Crystal & Space group & Functional & Remark & Energy relative to the composition-weighted average of BaPd₂PAs and BaPd₂PSb in their P4mm forms [meV/atom] \\
\hline
Pd₆Ba₃P₃Sb₂As & Cm & PBE & doubtful: it includes the strain energy of another functional's geometry & 5.792 \\
ordered BaPd₂PSb₀.₅As₀.₅ & I4mm & PBE & - & 7.928 \\